Simulation summary

According to r2SCAN+rVV10, NaGeCl<sub>3</sub> in R3c has a density of 2.62 g/cm³, an energy above competing phases of 31 meV/atom and a cohesive energy of 3.23 eV/atom.
According to r2SCAN+rVV10, Hf<sub>2</sub>Zr<sub>2</sub>B<sub>2</sub>Cl<sub>3</sub> in P-3m1 has a density of 6.83 g/cm³, a cohesive energy of 6.05 eV/atom and a states at Fermi level of 0.318 per eV per atom.
At the r2SCAN+rVV10 level, Tl<sub>2</sub>Pb<sub>2</sub>O<sub>3</sub> in I2<sub>1</sub>3 shows a density of 8.82 g/cm³, an energy above competing phases of 80 meV/atom and a cohesive energy of 3.72 eV/atom.
According to r2SCAN+rVV10, chromium hexafluoride (CrF<sub>6</sub>) in R-3 has a density of 3.27 g/cm³, an energy above competing phases of -77 meV/atom and a cohesive energy of 3.47 eV/atom.